Calculated properties

[PBEsol ΔSCF on r²SCAN+rVV10 geometries] SiO2 (amorphous, 4.1 surface OH per nm²), C atom (in a molecule with no bond to the surface; bonded to 2 H, N and C; one of 4 alike) of intact adsorbed SiH2(NEt2)2, adsorbed at a surface density of 0.69 × 10¹⁴ per cm² (remark: its lab check passed, but had no case like this; one small patch, and a learned potential made the glass; the surface is metastable, as it has a lower form): core-level C 1s binding energy (from the vacuum level of the adsorbate-free surface, calibrated to one measured line) = 290.97 eV